First-principles data

compound	symmetry	case	observed	method	result
orthorhombic BeCdSeTe	Pmm2	under biaxial strain of +1.5% in the (100) plane	-	r²SCAN+D3(BJ)	energy relative to the unstrained cell 4.030 meV/atom; mean in-plane stress, positive in tension 1.696 GPa
VO2(R)	-	external pressure of 10 GPa	VO2 (P21/c) at ambient pressure: band gap = 0.6 eV	DFT-LDA	computed band gap 0.0 eV
monoclinic InGaB3As5	Cm	-	-	DFT (PBEsol)	energy of formation 0.1 eV per atom
Ni4MgSb	C2/m	-	-	DFT (PBEsol)	density of states within about 0.2 eV of the Fermi level 0.714 states/eV per atom; shear modulus (Hill average) 40.74 GPa; Young's modulus (Hill average) 112.4 GPa; Poisson's ratio (Hill average) 0.380; longitudinal speed of sound in a polycrystal 5.041 km/s; transverse speed of sound in a polycrystal 2.221 km/s
Bi2Te3-type In2Te3	R-3m	+2.4% uniaxial strain along [0001], other dimensions held	unstrained In2Te3 (α, F-43m): band gap = 1.12 eV (300 K, electrical)	LDA+SOC	computed band gap 0.0 eV
orthorhombic Mn3Mo	Immm	-2.4% biaxial strain parallel to (001), zero out-of-plane strain	-	DFT (PBEsol)	lowest optical phonon at the zone centre (negative if imaginary) 147.3 cm⁻¹
cubic KTaO3	-	under biaxial strain of +0.75% in the (110) plane	unstrained KTaO3 (perovskite type, Pm-3m): density = 7.013 g/cm³ (X-ray cell volume)	r2SCAN meta-GGA	density 6.906 g/cm³; mean distance to the nearest neighbour 2.165 Å; shortest distance from Ta to its first shell of neighbours 2.001 Å; longest distance from Ta to its first shell of neighbours 2.013 Å; strain normal to the (110) plane -0.489 %
trigonal AcCuTeO6	P312	sheared by +1.2% between the [11-20] and [0001] axes	-	PBEsol0	largest spin moment on one atom 1.020 μB